First-principles data

When an unsupported 5-cation-layer ZrO2 (210) slab cleaved from the antipolar Pbca phase (indexing cell: 10.1 × 5.3 × 5.1 Å, adsorbates: none) is calculated with PBEsol on r2SCAN+rVV10 geometries (remark: not checked against measurements), the E_surf (mean of both faces) is 1.62 J m-2, the total energy relative to the bulk m-phase (P21/c) is 792.4 meV per cation, the E_rel of the parent crystal (reference: bulk monoclinic P21/c) is 41.0 meV per cation and the absolute difference in E_vac between the top and bottom surfaces is 0.11 eV.
When a free-standing (001) film of 6 cation layers cut from monoclinic (P21/c) HfO2 (with 1 × (O added as a peroxide) on each face per 26 Å² cell) is calculated with one-shot HSE06 on r2SCAN+rVV10 orbitals and geometries (remark: not checked against measurements), the E_surf (mean of both faces, relative to the crystal and free O2 at 0 K) is 1.78 J m-2, the energy measured from the monoclinic (P21/c) bulk and a reservoir of free O2 at 0 K is 488.5 meV per cation, the peroxide formation energy per added O, referenced to the clean slab and O2 (negative = exothermic) is 0.271 eV and the ionization energy shift with respect to the bare film (referenced to the bulk band edge, average of both faces) is 0.13 eV.
We ran r2SCAN on r2SCAN+rVV10 geometries on a substrate-free Hf0.5Zr0.5O2 film 6 cation layers thick, cut parallel to the (001) plane of the tetragonal P42/nmc crystal (top and bottom each with 2 NH instead of O per 26 Å² cell, alternating atomic layers of Hf and Zr, (hkl) in the 3.6 × 3.6 × 5.2 Å setting) (remark: not checked against measurements; it may have no barrier to the lower form; only metastable) and found that its E_surf (mean of both faces, relative to the crystal and free NH3 and H2O at 0 K) is 2.90 J m-2, its E_form referenced to monoclinic P21/c bulk and free molecular NH3 and H2O at 0 K is 886.5 meV per cation and its formation energy per NH replacing one O of the pristine slab, using NH3 and producing H2O (negative if favorable) is 1.177 eV.